PBEsol gives a neutral La vacancy defect (next to 4 Bi and 8 La) in BiSnLa$_6$ (space group P4/mmm) (calculated in a cell of 32 atoms) an electronic DOS in a window of about ±0.4 eV centered on the Fermi energy of 1.233 states/eV per atom. OFR2 gives a neutral Sb vacancy defect (4-fold site) in Rh$_4$LaSr$_2$Sb$_3$ (space group P$\bar{4}$m2) (30-atom supercell, referenced to the pure elements) (remark: doubtful: it includes the strain energy of another functional's geometry) a formation enthalpy of 3.2 eV. PBEsol predicts that NbTi$_2$Ge (space group P2$_1$/m) has a ΔE$_f$ of -0.4 eV per atom. PBEsol gives NiHf$_2$Si$_2$ (space group P4/mbm) a ΔE$_f$ of -0.8 eV per atom. r2SCAN+D4 gives AlGa$_3$Ag (space group P6$_3$mc) (remark: doubtful) an electronic DOS in a window of about ±0.4 eV centered on the Fermi energy of 0.303 states/eV per atom. HSE06 predicts that Ni$_3$PtCo$_2$ (space group Amm2) (remark: doubtful: it includes the strain energy of another functional's geometry) has a ΔE$_f$ of -0.1 eV per atom. r2SCAN+D3(BJ) predicts that the (110) facet of AgPtLa$_2$Mg$_4$ (space group Amm2) (7.8 Å thick layer) has an electronic DOS in a window of about ±0.2 eV centered on the Fermi energy of 0.712 states/eV per atom. r2SCAN gives a Pd dopant on an Au site (site 3 of 3) in Ga$_3$CuAu$_4$La$_2$ (space group P$\bar{4}$m2) (dopant: Pd, 25%) a lattice parameter a of 4.434 Å, a c-axis lattice parameter of 10.32 Å, a doped-site bond distance d$_{avg}$, averaged over the 5 nearest neighbours of 2.517 Å and a volumetric strain based on volume per atom of -1.375 %. r2SCAN gives Al$_3$CuMg$_3$Ge$_2$ (space group P31m) an electronic DOS in a window of about ±0.4 eV centered on the Fermi energy of 0.235 states/eV per atom. MACE-MPA-0 (machine-learned potential) gives a neutral Hg-on-Pd antisite (11-fold site) in HgPd$_5$As (space group P4/mmm) (28-atom supercell, referenced to the pure elements) a formation enthalpy of 1.1 eV. GW (G0W0@r2SCAN) predicts that a neutral H interstitial in CsNaPbF6 (space group P312) (27-atom cell) (remark: doubtful) has a theoretical largest eigenvalue gap in the neighborhood of the Fermi level of 3.841 eV. DD-RSH-CAM predicts that an Al dopant on a Ga site in GaAg$_2$BSe$_4$ (space group I$\bar{4}$) (1/4 substitution) has a theoretical largest eigenvalue gap in the neighborhood of the Fermi level of 2.189 eV and a theoretical energy of the lowest unoccupied state relative to the highest occupied state of 2.189 eV. HLE17 gives TiS2I2 (space group P-1) a theoretical smallest direct gap of 0.965 eV. r2SCAN gives the (101) surface of Tl2WBr6 (space group I4/m) (11.7 Å film) an E$_{surf}$ of 0.1 J/m^2. HSE06 predicts that Ag$_2$KCs$_3$Sb$_2$ (space group Pm) has a lattice parameter a of 6.860 Å, a b-axis lattice constant of 6.721 Å and a c-axis lattice parameter of 7.481 Å. r2SCAN gives an As dopant on a Se site in HfCu$_2$S$_2$Se (space group P$\bar{1}$) (1/4 substitution) a substitution energy of 1.3 eV.